{"compound": "hcp Cd", "space_group": "P63/mmc", "system": "-4.5% biaxial strain in the (10-10) plane", "method": "r2SCAN", "remark": "doubtful; without LO-TO splitting", "highest zone-center phonon [cm⁻¹]": 120}
{"compound": "Ga3Al4N5As2", "space_group": "R3m, no. 160", "method": "PET-OMat-S (machine-learned potential)", "volume [Å³ per atom]": 14.1}
{"compound": "SnHfS4", "space_group": "P-3m1, no. 164", "method": "PBE+D3(BJ)", "elastic constant C33 [GPa]": 36.20, "elastic constant C44 [GPa]": 10.59}
{"compound": "In4C2Ge", "space_group": "R3m", "method": "optB86b-vdW", "remark": "doubtful: it includes the strain energy of another functional's geometry", "formation energy [eV per atom]": 0.79}
{"compound": "VMo2WTe8", "space_group": "Pm, no. 6", "system": "+1% isotropic strain within the (001) plane", "method": "PBE+D3(BJ)", "lattice constant a [Å]": 6.383, "lattice constant b [Å]": 3.504, "lattice constant c [Å]": 13.00, "density [g/cm³]": 8.289, "mean distance to the nearest neighbour [Å]": 2.718, "shortest distance from Te to its first shell of neighbours [Å]": 2.657}
{"compound": "PtCo3Fe2", "space_group": "Cmmm, no. 65", "system": "-2% isotropic strain within the (001) plane", "method": "EAM (force field)", "energy relative to the unstrained cell [meV/atom]": 4.632, "mean in-plane stress, positive in tension [GPa]": -3.053}
{"compound": "NiTiZnO4", "space_group": "Imma, no. 74", "method": "PET-OMat-S (machine-learned potential)", "lowest optical phonon at the zone centre (negative if imaginary) [cm⁻¹]": -64.06}
{"compound": "BiAgCl4", "space_group": "C2/m, no. 12", "method": "optB88-vdW", "bulk modulus [GPa]": 26}
{"compound": "AlRuLa2O6", "space_group": "P4/mmm, no. 123", "system": "P = 2.5 GPa", "method": "PBEsol", "change in volume [%]": -1.149}
{"compound": "TiMnO2Br2", "space_group": "Pmm2, no. 25", "system": "under uniaxial strain of +1% in the [100] direction", "method": "rev-vdW-DF2", "lattice constant a [Å]": 3.477, "lattice constant b [Å]": 3.777, "lattice constant c [Å]": 8.560, "density [g/cm³]": 4.352, "mean distance to the nearest neighbour [Å]": 2.177, "shortest distance from Br to its first shell of neighbours [Å]": 2.509}
{"compound": "YLaO3", "space_group": "P3m1, no. 156", "method": "HSEsol", "computed band gap [eV]": 5.47}
{"compound": "ordered ZrSn0.5Si0.5O4", "space_group": "Pmmm, no. 47", "system": "using the Ge2SnSiO8 cell parameters", "method": "HSE06", "computed band gap [eV]": 3.66}